First-principles data

When the (001) surface of Cu₄La₃Ru₂ [C2/m] (film 8.0 angstroms in thickness) is calculated with r2SCAN, the density of states within about 0.2 eV of the Fermi level is 0.412 states/eV per atom.

When the (100) surface of AmClO [P4/nmm] (film 9.9 angstroms in thickness) is calculated with HSEsol (remark: doubtful), the calculated band gap is 2.11 eV.

When Sn-site Bi (site 1 of 2) in GeMgO₆Sn₂ [R3] (1 out of 8) is calculated with mBEEF, the net spin moment of the cell is 1 μB and the largest spin moment on one atom is 0.114 μB.

When MoPt₂SSe₄Te [P1] is calculated with r2SCAN+rVV10, the volume is 22.8 Å³ per atom.

When a neutral Cl self-interstitial in Cl₆MoNa [R3̄] (32-site supercell) is calculated with r2SCAN, the density of states within about 0.4 eV of the Fermi level is 0.307 states/eV per atom, the spin polarisation near the Fermi level is 94.14 %, the net spin moment of the cell is 2.999 μB and the largest spin moment on one atom is 0.925 μB.

We ran r2SCAN on the (100) surface of Ag₂NiO₂Se₂Sr₂ [I4/mmm] (film 7.9 angstroms in thickness) and found that its density of states within about 0.2 eV of the Fermi level is 0.171 states/eV per atom, its spin polarisation near the Fermi level is 8.42 % and its largest spin moment on one atom is 1.571 μB.

When GeSi₂Ti₂V [Cmmm] is calculated with PBEsol (remark: without LO-TO splitting), the top optical phonon is 391 cm⁻¹.

We ran vdW-DF3-opt2 on a (010) film of BBrMg₂N₂ (around 10 Å in thickness) and found that its ionization potential is 5.44 eV.

We ran HSEsol on a sheet of MnTe₂ [P3̄m1] (number of layers: 1) and found that its largest spin moment on one atom is 3.947 μB.

We ran PET-OMAD-S (machine-learned potential) on AgBa₂Cu [P2₁/m] (remark: without LO-TO splitting) and found that its top optical phonon is 122 cm⁻¹.

When Mn₄O₈Sn [C2/m] is calculated with r2SCAN (remark: not the ground state), the largest spin moment on one atom is 3.512 μB.

We ran r2SCAN on a neutral B vacancy in B₂NiRu₂ [P4/mbm] (40-site supercell) and found that its largest shift of a host atom is 0.145 Å.

When Ta3Zr3GaBi2 [P-62m] is calculated with PBEsol (remark: doubtful: the cell's symmetry or starting geometry may have kept it from a lower structure), the energy of formation is -0.19 eV per atom.

We ran HSE06 on the (101̄1) surface of Al₂LaY₄ [R3̄m] (film 4.5 angstroms in thickness) and found that its density of states within about 0.2 eV of the Fermi level is 1.027 states/eV per atom.

We ran MACE-MPA-0 (machine-learned potential) on Pb₄Se₄SnTe [Cm] and found that its energy of formation is -0.52 eV per atom.

We ran r2SCAN on a neutral P-on-Hg antisite defect in CaHgP₂Sr [Cmc2₁] (30-atom supercell, elemental reference states) and found that its defect formation energy is 1.67 eV.